compound & space group & system & functional & remark & net spin moment [μ_B/atom] \\
\hline
ThCr2Si2-type Co$_2$NpSi$_2$ & - & - & PBEsol+SOC & not the ground state & 0.65 \\
MnBeO$_2$ & I-42d & on the lattice of BeCdO2 & GGA-PBEsol & - & 1.25 \\
Cs2Co2Si2O7 & Pnn2 & - & PBE+U & - & 0.00 \\
MnTl$_2$F$_5$ & P4/mmm & - & SOGGA11 & - & 0.50 \\
CoPd5 & R32 & -1% biaxial strain in the (0001) plane & LDA & - & 0.63 \\
Al$_4$Co$_5$Fe & P4/mmm & at 20 GPa & GGA-PBEsol & - & 0.48 \\
NiFe$_2$B & I-4 & +3% uniaxial strain along [100] & HSE & - & 1.56 \\
Zn$_4$FePtScLa & Amm2 & - & GGA-PBEsol & - & 0.21 \\
vanadium diselenide (VSe$_2$) & R-3m & on the lattice of SnSe2 & r²SCAN+D3(BJ) & - & 0.37 \\
VCsSe$_2$ & C2/c & spins ferromagnetic & r²SCAN & - & 0.28 \\
Mn$_2$PbF$_6$ & P-31m & - & LMBJ & - & 1.11 \\
Ni3PtAu2Cu9 & Cm & - & r²SCAN & - & 0.10 \\